With r2SCAN meta-GGA, we obtain for the neutral Se vacancy (VSe) (next to 3 Mn) in SrCuMnSe<sub>3</sub> [P2<sub>1</sub>/m, no. 11] (cell size N<sub>atoms</sub> = 24) a mean outward shift of the defect site's first shell of neighbours of 0.236 Å and a largest shift of a host atom of 0.246 Å. With r2SCAN meta-GGA, we obtain for the neutral N vacancy (VN) (next to 3 Al and 1 Sc) in Sc<sub>2</sub>GaAl<sub>5</sub>N<sub>8</sub> [Cm, no. 8] (cell size N<sub>atoms</sub> = 32) a mean outward shift of the defect site's first shell of neighbours of -0.019 Å and a largest shift of a host atom of 0.146 Å.